gaseous BH3(PH3)⁺, doublet, cation of: trihydrido(phosphine)boron | ωB97X-D3(BJ) | maximum integrated Hirshfeld spin density on one terminal H atom directly bound to the central B: 0.17 | phosphine ligand Hirshfeld spin population: 0.11
gaseous BH3(NHMe2)⁺, doublet, cation of: (dimethylamine)trihydridoboron | ωB97X-D3(BJ) | maximum integrated Hirshfeld spin density on one terminal H atom directly bound to the central B: 0.23 | Hirshfeld spin population on the dimethylamine ligand: 0.08
gaseous BH3(PMe3)⁺, doublet, cation of: trihydrido(trimethylphosphine)boron | ωB97X-D3(BJ) | maximum integrated Hirshfeld spin density on one terminal H atom directly bound to the central B: 0.18 | trimethylphosphine ligand spin population (Hirshfeld analysis): 0.11